{"formula": "ionization equilibrium [Cd(OH)₃(H₂O)]⁻ ⇌ H⁺ + [Cd(OH)₄]²⁻ in water", "xc": "PBE0-D3(BJ)/SMD//B3LYP-D4 with no outer waters and a literature proton hydration energy", "remark": "the same calculation in ωB97M-V/SMD missed its lab check; the method's mean absolute error on like measurements is 4.1 log units; a structure keeps a stray imaginary mode", "−log Ka at 25 °C": 19.3}
{"formula": "dissociation step [PtCl(H₂O)₃]⁺ = [PtCl(OH)(H₂O)₂] + H⁺ (aqueous)", "xc": "r2SCAN-D4/SMD//B3LYP-D4 with no outer waters and a literature proton hydration energy", "remark": "the same calculation in ωB97M-V/SMD missed its lab check; the method's mean absolute error on like measurements is 4.0 log units", "−log Ka at 25 °C": -0.5}
{"formula": "reaction [Sn(H₂PO₄)(H₂O)₄]⁺ ⇌ [Sn(HPO₄)(H₂O)₃] + H₂O + H⁺ in aqueous solution", "case": "ligand, in any protonation state: phosphate", "xc": "ωB97M-V/SMD//B3LYP-D4 with 12 explicit outer waters", "remark": "this method missed its lab check; the method's mean absolute error on like measurements is 1.6 log units", "−log Ka at 25 °C": 1.6, "ΔrG⦵(25 °C) [kJ mol⁻¹]": 9.0}
{"formula": "dissociation of aqueous CH₄N₅⁺ into H⁺ and CH₃N₅", "case": "ligand, in any protonation state: 5-aminotetrazolate", "xc": "r2SCAN-D4/SMD//B3LYP-D4 with 12 explicit outer waters", "remark": "the method's mean absolute error on like measurements is 2.0 log units; a structure keeps a stray imaginary mode", "−log Ka at 25 °C": -0.3}
{"formula": "the aqueous equilibrium [GeF(OH)4]⁻ + H2O ⇌ [GeF(OH)5]²⁻ + H⁺", "xc": "LC-ωPBE-D3(BJ)/SMD//B3LYP-D4 with no outer waters and a literature proton hydration energy", "remark": "the same calculation in ωB97M-V/SMD missed its lab check; the method's mean absolute error on like measurements is 4.1 log units", "−log Ka at 25 °C": 21.7}
{"formula": "reaction [Zn(C₂H₃O₂)(H₂O)₅]⁺ ⇌ [Zn(C₂H₃O₂)(OH)(H₂O)₃] + H₂O + H⁺ in aqueous solution", "case": "ligand, in any protonation state: acetate", "xc": "DLPNO-CCSD(T)/CBS//B3LYP-D4 plus ωB97M-V/SMD solvation with no outer waters and a literature proton hydration energy", "remark": "the same calculation in ωB97M-V/SMD missed its lab check; the method's mean absolute error on like measurements is 4.4 log units", "−log Ka at 25 °C": 8.4}
{"formula": "aqueous equilibrium [NbO(OH)4(H2O)]⁻ ⇌ [NbO2(OH)3]²⁻ + H2O + H⁺", "xc": "PBE0-D3(BJ)/SMD//B3LYP-D4 with 12 explicit outer waters", "remark": "the same calculation in ωB97M-V/SMD missed its lab check; the method's mean absolute error on like measurements is 2.2 log units", "−log Ka at 25 °C": 8.2}
{"formula": "[Ni(H₂O)₆]3+ = [Ni(OH)(H₂O)₅]2+ + H+ (aqueous)", "xc": "r2SCAN-D4/SMD//B3LYP-D4 with 12 explicit outer waters", "remark": "the same calculation in ωB97M-V/SMD missed its lab check; the method's mean absolute error on like measurements is 2.6 log units; a ligand is largely a radical, so the oxidation state is only formal", "−log Ka at 25 °C": 4.0}
{"formula": "the aqueous equilibrium [Ni(HSO4)(H2O)5]⁺ ⇌ [Ni(SO4)(H2O)5] + H⁺", "case": "ligand, in any protonation state: sulfate", "xc": "PBE0-D3(BJ)/SMD//B3LYP-D4 with 12 explicit outer waters", "remark": "the same calculation in ωB97M-V/SMD missed its lab check; the method's mean absolute error on like measurements is 2.2 log units", "−log Ka at 25 °C": -1.8}
{"formula": "dissociation equilibrium [Ba(NH₃)(H₂O)₈]²⁺ ⇄ H⁺ + [Ba(NH₃)(OH)(H₂O)₆]⁺ + H₂O in aqueous medium", "xc": "ωB97M-V/SMD//B3LYP-D4 with no outer waters and a literature proton hydration energy", "remark": "this method missed its lab check; the method's mean absolute error on like measurements is 4.1 log units", "−log Ka at 25 °C": 13.9, "ΔrG⦵(25 °C) [kJ mol⁻¹]": 79.4}
{"formula": "aqueous equilibrium C3H12N2²⁺ ⇌ C3H11N2⁺ + H⁺", "case": "ligand, in any protonation state: 1,3-diaminopropane", "xc": "ωB97M-V/C-PCM//B3LYP-D4 with no outer waters and a literature proton hydration energy", "remark": "the same calculation in ωB97M-V/SMD missed its lab check", "−log Ka at 25 °C": 2.5}
{"formula": "aqueous-phase deprotonation step [Zr(H₃SiO₄)(OH)₃(H₂O)₂] → [Zr(H₃SiO₄)(OH)₄(H₂O)]⁻ + H⁺", "case": "ligand, in any protonation state: silicate", "xc": "r2SCAN-D4/SMD//B3LYP-D4 with 12 explicit outer waters", "remark": "the same calculation in ωB97M-V/SMD missed its lab check; the method's mean absolute error on like measurements is 2.6 log units", "−log Ka at 25 °C": 9.2}